First-principles data

| compound | space group | case | theory | remark | result |
|---|---|---|---|---|---|
| gaseous Sb(SH)2 | - | name: bis(sulfanyl)antimony | G0W0@ωB97X-D3(BJ)//ωB97X-D3(BJ) | not checked against measurements | binding energy of occupied level 1 (counted from the highest, with levels of like energy grouped) 7.5 eV; binding energy of occupied level 2 (counted from the highest, with levels of like energy grouped) 9.5 eV; binding energy of occupied level 3 (counted from the highest, with levels of like energy grouped) 9.9 eV; binding energy of occupied level 4 (counted from the highest, with levels of like energy grouped) 10.2 eV; binding energy of occupied level 5 (counted from the highest, with levels of like energy grouped) 10.5 eV; binding energy of occupied level 6 (counted from the highest, with levels of like energy grouped) 10.8 eV |
| hydroxylated rutile SnO₂(110) with 4.7 terminal OH and 4.7 bridging OH per nm² | - | reaction O-SnMe3* + H2O → O-SnMe2(OH)* + CH4 (co-reactant's ligand exchange; following O-H* + SnMe4 → O-SnMe3* + CH4; the grafted Sn is bonded to one O of the surface), 1.29 nm² slab cell | transition-state theory on ωB97M-V//r2SCAN+rVV10 | r2SCAN+rVV10 missed its lab check on barriers; other bonds change too; sensitive to the slab's thickness | log10 of the rate of crossing the barrier in s⁻¹ (from the gas at 1 Torr, per free site, 100 °C) -12.2; log10 of the rate of crossing the barrier in s⁻¹ (from the gas at 1 Torr, per free site, 200 °C) -9.3; log10 of the rate of crossing the barrier in s⁻¹ (from the gas at 1 Torr, per free site, 300 °C) -7.5; log10 of the rate of crossing the barrier in s⁻¹ (from the gas at 1 Torr, per free site, 400 °C) -6.2; log10 of the rate constant of crossing the barrier in s⁻¹ (from the adsorbed state, 100 °C) -9.5; log10 of the rate constant of crossing the barrier in s⁻¹ (from the adsorbed state, 200 °C) -5.0 |
| the aqueous cleavage of the Hf-O bond of Hf(OH)3-OSi(OH)3 (a cluster model of a silicate of Hf) by F⁻ | - | 3 further explicit waters, etchant at 1 mol/L, a path on which the metal first binds the new group | ωB97M-V/SMD//B3LYP-D4 | this method missed its lab check; includes the metal's uptake of water; the metal may hold too few waters; forms with a further bridge, which can be much lower, were left out | Gibbs energy of the reactant complex relative to the separated reactants (25 °C) -54.2 kJ/mol; Gibbs energy of the first transition state relative to the separated reactants (Hf-F forms, 25 °C) -18.1 kJ/mol |
| isolated neutral P–Mn atom pair | - | lowest state identified, atoms colliding head-on, vs. initial relative kinetic energy | scalar-relativistic CCSD(T) | not checked against measurements | distance of closest approach (at 1 eV) 1.739 Å; distance of closest approach (at 3 eV) 1.602 Å; distance of closest approach (at 10 eV) 1.395 Å; distance of closest approach (at 100 eV) 0.899 Å; distance of closest approach (at 300 eV) 0.685 Å; distance of closest approach (at 1000 eV) 0.4574 Å |
| cubic Rh | Fm-3m | relaxed [111] tensile loading at a fixed hydrostatic pressure of 4 GPa, with the pressurized crystal as the stress and strain reference | r2SCAN | not checked against measurements; run without spin, though a magnetic state lies lower at the highest stress; in r2SCAN an instability sets in before the peak | ideal tensile strength (first peak of the true stress) 43.2 GPa; engineering tensile strain at the peak stress 22.5 % |
| amorphous 3:1:1 indium-gallium-zinc oxide | - | Ga atom (with a share of the trapped electrons; neighbours O at 1.93, 1.94 and 2.00 Å; nearest metal In at 2.66 Å; 2.24 Å from the defect) at an O vacancy holding one H (charge -1; as H on metal; the missing O was bonded to 2 In and 1 Ga; nearest metals In at 2.0 Å, Ga at 2.2 Å, In at 2.3 Å, In at 3.4 Å and Ga at 3.6 Å) | HSE06 on r2SCAN geometries | such values missed their lab check; a learned potential made the glass; metals trap two of the electrons, and in HSE06 such forms are almost never as stable as charge +1 | quadrupole coupling C_Q of ⁷¹Ga 15.8 MHz; field-gradient asymmetry η 0.26 |
| C-type Y₂O₃ | - | zirconium-zirconium pair (Zr_Y–Zr_Y), charge -1, spin 1/2, on the Y site with 6 O at a mean 2.28 Å and the Y site with 6 O at a mean 2.28 Å, about C1 symmetry, nucleus: Zr with 6 O at 2.10 to 2.81 Å, part of the defect, 3.49 Å from the atom with the most spin | DD-PBE0 on HSE06 geometries | hardly checked against measurements for such a metal; much of the isotropic part may be the PAW potential's error; the isotropic part is numerically unsure by about 3 MHz; the orbital term is left out, and may be large; the isotropic part lacks core polarization | isotropic ⁹¹Zr hyperfine coupling a -2.65 MHz |
| otherwise H-terminated (111) face of diamond | - | reaction SiH3* → SiH2* + H* (decomposition of an adsorbed fragment; the group's H moves to a surface C atom that is two bonds from its site) at two neighbouring top atoms (C-SiH3 and bare C), periodic cell with a 0.88 nm² cross section | r2SCAN+rVV10 | - | H-C distance at the transition state (a bond that the reaction forms) 1.58 Å; Si-H distance at the transition state (a bond that the reaction breaks) 1.68 Å; lower bound on the transition state's imaginary frequency 1351 cm-1 |
| monoclinic Ga₂O₃ | - | calcium-vacancy pair (Ca_Ga–V_Ga), on Ga bonded to 4 O at 1.84 Å on average and Ga bonded to 6 O at 2.00 Å on average, magnetization 1 μB per cell at charge +1 and 2 μB per cell at charge 0 | HSE06 | the same atoms are lower as another defect; the spin is unsure; may be a broken-symmetry spin state; such values missed their lab check | emission width at 0 K (electron capture at charge +1) 0.53 eV |
| initially bare GaN(10-10), after adsorbing 12.2 H per nm² | - | 0.99 nm² cell | r2SCAN+rVV10 | - | shift of the vacuum level from the unmodified surface (against the potential deep in the slab) -0.10 eV |
| Zn4SeS3 | P-43m | interstitial Fe, an ordered alloy, with the pure elements as reservoirs | rev-vdW-DF2 with HSE06 band edges | a lower state may be missing; not checked against measurements | formation energy with Fermi level in mid gap 2.69 eV; most stable charge with Fermi level in mid gap 1 e |
| protonolysis reaction W(OH)₂Cl₃(g) + H₂O(g) → W(OH)₃Cl₂(g) + HCl(g) | - | - | CCSD(T)//ωB97X-D3(BJ) | the same calculation in ωB97M-V missed its lab check on transition metals' reaction enthalpies; strong spin-orbit coupling is left out | reaction enthalpy at 298 K 5.2 kJ/mol |
| hexagonal Be | P6₃/mmc | fully relaxed (10-10)[-12-10] shear deformation | r2SCAN | - | shortest Be-Be distance (among the unstrained crystal's neighbours, at the highest stress) 2.18 Å; longest Be-Be distance (among the unstrained crystal's neighbours, at the highest stress) 2.46 Å |
| P-site-doped AlP (F-43m) with 7.6×10²⁰ Te atoms per cm³ (3.12% of that sublattice) | - | periodic charge-neutral doping, pristine r2SCAN lattice constants, SOC not included | HSE06 on r2SCAN geometries | not checked against measurements | shift on doping of the lowest level into which the conduction band edge splits -0.251 eV; spectral weight of the lowest level into which the conduction band edge splits 33 %; shift on doping of the second-lowest level into which the conduction band edge splits 0.002 eV; spectral weight of the second-lowest level into which the conduction band edge splits 66 % |
| reaction Hf(N(CH3)2)2(NH2)(Cp)* → Hf(N(CH3)2)2Cp(NH)* + H* on Hf/N-terminated HfN(100) | - | - | rev-vdW-DF2 | this method missed its lab check; the barrier may be too low, as DFT didn't follow the whole path | activation barrier from the adsorbed reactant 0.89 eV |
| 4H-SiC | P6₃mc | beryllium replacing silicon neighboring vanadium replacing silicon, most stable geometry for each charge state | DD-r2SCAN | not checked against measurements | relaxation volume (charge -2, Fermi level at the valence band top) 3.2 Å³; relaxation volume (charge -2, Fermi level at the conduction band bottom) 2.2 Å³; slope of the formation energy with tensile biaxial strain in the (001) plane (charge -2, Fermi level at the valence band top) -82 meV/%; slope of the formation energy with tensile strain under uniaxial stress along [100] (charge -2, Fermi level at the valence band top, minimum over orientations) -37 meV/%; slope of the formation energy with tensile strain under uniaxial stress along [100] (charge -2, Fermi level at the valence band top, maximum over orientations) -30 meV/% |
| cubic ZnTe | - | platinum replacing zinc | DD-RSH-CAM | - | distance from the Pt atom to its nearest neighbour, Te (charge +1) 2.59 Å; displacement of the Pt atom from the lattice site (charge +1) 0.17 Å; distance from the Pt atom to its nearest neighbour, Te (charge 0) 2.60 Å; displacement of the Pt atom from the lattice site (charge 0) 0.24 Å; distance from the Pt atom to its nearest neighbour, Te (charge -1) 2.59 Å; displacement of the Pt atom from the lattice site (charge -1) 0.10 Å |
| GaMe3 adsorbed on α-quartz SiO2(10-10) with 7.6 vicinal silanols per nm² | - | 0.76 intact molecules per nm² | r2SCAN+rVV10 | - | net Bader charge on the adsorbate 0.00 e; vacuum level shift on adsorption 0.01 eV |
| CH₃CH(CH₃)OH(a) → CH₃CH(CH₃)O(a) + H(a) on Ru(0001) precovered with 1.3 1,5-COD/nm² | - | 1.59 nm² cell, cod: 1,5-cyclooctadiene | harmonic transition-state theory on RPBE//rev-vdW-DF2 | any barrier to entering the layer is left out; may be too fast, as any rise to the separated fragments isn't counted | log10 of the reaction probability per collision from the gas (300 °C, if the layer doesn't block it) -9.9 |
| magnesium and tantalum co-doped o-Hf₀.₅Zr₀.₅O₂ (Pbcn), dopant contents 3.12% Mg and 6.25% Ta of cation sites | - | unstressed, disorder represented by a single Zr₁₅Hf₁₄Ta₂MgO₆₄ quasirandom cell | r2SCAN+rVV10 | - | effective coordination number of Mg 5.9; mean bond length of Mg 2.095 Å; effective coordination number of O 2.9; mean bond length of O 2.078 Å |
| gas-phase dissociation MgCp2(OH2)⁻ (rearranged) → MgCp(OH2) + Cp⁻ | - | - | ωB97M-V//ωB97X-D3(BJ) | not checked against measurements; more diffuse functions might bind the anion more | dissociation energy at 0 K 1.73 eV |
| amorphous gallium-zinc oxide (1:5 Ga:Zn) | - | O atom (neighbours Ga at 1.90 Å (which has 4 O), Zn at 1.96 Å (4 O), Zn at 1.98 Å (4 O), Zn at 2.36 Å (5 O)), pristine, quenched model 4, 1 eV broadening, energies calibrated against the measured ZnO peak | LAK with a full core hole on r2SCAN geometries | not checked against measurements; a learned potential made the glass | peak cross-section of the O K-edge absorption (1st of 2 peaks) 1.07 Mb; peak cross-section of the O K-edge absorption (2nd of 2 peaks) 0.44 Mb |
| O vacancy next to 2 substitutional N on 2 neighboring O sites, near the interface of amorphous HfO₂ on amorphous Al₂O₃ | - | distance from interface 1 into the amorphous Al₂O₃: 0.1 Å | HSE06 | one site in one model | net spin moment (charge state 0) 0.00 μB |
| interstitial H in amorphous In-Al-Zn oxide (In:Al:Zn = 3:1:2) | - | charge -1, as a hydroxyl whose O is bonded to Zn at 2.01 Å, In at 2.21 Å, In at 2.39 Å, with the next O 1.78 Å from H | r2SCAN | a learned potential made the glass; this method's wavenumbers just missed their lab check | harmonic O-H stretch wavenumber 3288 cm-1; O-H bond length 0.987 Å; Bader charge of H 0.62 e |
| SiO2 on Si(001) | - | Si atom (bonded to 1 H at 1.49 Å and 3 Si at 2.31 to 2.53 Å; 3.9 Å from the defect's centre; 0.9 Å into the Si from the interface) at a regular Si-Si bond with added H (charge -1; 0.3 Å into the amorphous SiO2 from the interface) in a stack | HSE06 ΔSCF | atoms' shifts narrowly missed their lab check; one small model of the interface; the passivant doesn't stay bonded at the defect; the frozen core made Si's shifts 12% too large in test molecules | core-level Si 2p binding-energy shift (relative to the same atom without the defect) -1.18 eV |
| gas-phase reaction CH2CCHNCH2 → CH2NCHCCH + H | - | - | rev-vdW-DF2//PBE0-D3(BJ) | not checked against measurements | reaction enthalpy at 298 K 352.9 kJ/mol |
| gaseous MgPhCl⁺ | - | doublet, rearranged, cation of: chloro(phenyl)magnesium | ωB97X-D3(BJ) | - | Hirshfeld charge on the Mg atom 0.64 e; Hirshfeld charge on the Cl atom -0.30 e; Hirshfeld spin population on the Mg atom 0.01; Hirshfeld spin population on the Cl atom 0.00 |
| the aqueous cleavage of the Si-O bond of Si(CH3)2-O in the ring Si(CH3)2O(SiH2O) (a cluster model of a low-k organosilicate) by water | - | 3 further explicit waters, in pure water, associative path | ωB97M-V/SMD//B3LYP-D4 | this method missed its lab check; the change with temperature is unreliable | Gibbs energy barrier at 80 °C (largest rise from the reactants or any minimum reached first) 62.0 kJ/mol; log10 of the Eyring rate per bond in s⁻¹ (80 °C, in pure water) 3.7; Gibbs energy barrier at 160 °C (largest rise from the reactants or any minimum reached first) 75.4 kJ/mol; log10 of the Eyring rate per bond in s⁻¹ (160 °C, in pure water) 3.9 |
| C₂H₆ adsorbed on Al/Cu-terminated θ-CuAl₂ (101) slab | - | - | r2SCAN+rVV10//rev-vdW-DF2 | the same calculation in rev-vdW-DF2 missed its lab check | adsorption energy (negative if bound) -0.20 eV; formation energy (against CH4(g) and H2(g)) 0.60 eV |
| corundum (Al₂O₃) | - | carbon-carbon pair (C_Al–C_Al), charge +3, spin 1/2, about C1 symmetry, nucleus: O with 3 Al at 1.89 to 1.99 Å, with the most spin | r2SCAN on HSE06 geometries | - | quadrupole coupling eQVzz/h of ¹⁷O -10.4 MHz; net spin on the atom (in its Voronoi cell) 0.687 electrons |
| clean Ir(100) surface after uptake of 20.4 O atoms/nm² | - | removal of one surface atom as IrO3(g), lateral cell area of 1.18 nm² | r2SCAN+rVV10 | not checked against measurements; a rebuilt layer, which a real surface needn't reach; an upper bound; r2SCAN+rVV10's magnetism here may be an artefact; this coverage is unstable against its neighbours, or a lower structure was missed | removal energy (at the easiest site found, with any ligands taken from the surface) 5.45 eV |
| interstitial O in amorphous In-Zn oxide (In:Zn = 2:1) | - | mean over 3 sites with 4 In around the defect's anion, Fermi level at the conduction band minimum, against ½O2 | HSE06 | a learned potential made the glass; not checked against measurements, and a related check on crystals missed | formation energy (charge -2) -0.56 eV |